[revTPSS] NbWMo2Si2Ge6 in Imm2 (remark: doubtful: it includes the strain energy of another functional's geometry): mixing enthalpy with respect to Amm2 WMoSiGe3 and Amm2 NbMoSiGe3 = 0.246 meV per atom